First-principles data

TlNiInI6 (P21/c) was studied in r2SCAN+U, where its max. atomic moment equals 1.55 μB, its saturation magnetisation μ_0M_s equals 0.00 T and its energy by which FM order is favored over the best competing order equals -1 meV per magnetic atom.
Within r2SCAN+rVV10, PdCrSe$_{3}$ (Pm, No. 6) is found to have a max. atomic moment of 2.92 μB, a saturation magnetisation μ_0M_s of 0.00 T, a Fermi-level spin polarization magnitude of 15 % and an energy by which FM order is favored over the best competing order of -12 meV per magnetic atom.
W$_{3}$Co$_{5}$B$_{2}$ (Cmmm, No. 65) was studied in r2SCAN (remark: the magnetic order is undecided), where its max. atomic moment equals 0.86 μB, its saturation magnetisation μ_0M_s equals 0.00 T, its Fermi-level spin polarization magnitude equals 0.00 % and its energy by which FM order is favored over the best competing order equals -12 meV per magnetic atom.
NbMn2Co3B3 (Pmma) was studied in r2SCAN, where its max. atomic moment equals 2.94 μB, its saturation magnetisation μ_0M_s equals 1.18 T, its Fermi-level spin polarization magnitude equals 58 % and its energy by which FM order is favored over the best competing order equals 54.7 meV per magnetic atom.
Bi3NiO6 (P21/c) was studied in r2SCAN+U+rVV10, where its max. atomic moment equals 1.61 μB, its saturation magnetisation μ_0M_s equals 0.09 T and its energy by which FM order is favored over the best competing order equals 46.9 meV per magnetic atom.
V$_{3}$O$_{4}$ (I4$_{1}$md, No. 109) was studied in r2SCAN, where its max. atomic moment equals 1.75 μB.
YCrNbO$_{6}$ (Pc, No. 7) was studied in r2SCAN+U (remark: the magnetic order is undecided), where its max. atomic moment equals 2.03 μB and its saturation magnetisation μ_0M_s equals 0.23 T.
GdBrCl (Pm, No. 6) was studied in r2SCAN+rVV10, where its max. atomic moment equals 7.34 μB, its saturation magnetisation μ_0M_s equals 0.00 T and its energy by which FM order is favored over the best competing order equals -4 meV per magnetic atom.